DFT results

formula; symmetry; case; method; result; lab value
D022 TiAl3; I4/mmm; -; PW91; theoretical band gap 0.00 eV; TiAl3 (phase not stated): band gap 0 eV (metallic, no gap)
MgHgS2; P-4m2, #115; (001) plane strained biaxially by -1%; DFT (PBEsol); "lattice constant a 4.072 Å; lattice constant c 5.742 Å; density 5.041 g/cm³; mean distance to the nearest neighbour 2.467 Å; shortest distance from Hg to its first shell of neighbours 2.541 Å; longest distance from Hg to its first shell of neighbours 2.541 Å"; -
CSi7; P3m1, #156; -; GFN1-xTB (tight binding); volume 19.3 Å³/atom; -
β-cristobalite silicon dioxide; I-42d, #122; -; DFT (PBEsol); "lattice constant a 4.978 Å; lattice constant c 7.339 Å; density 2.194 g/cm³; mean distance to the nearest neighbour 1.621 Å"; "a = 5.07, c = 7.17 Å (β-cristobalite); SiO2 (amorphous, fused quartz): density 2200 kg/m³ (298 K)"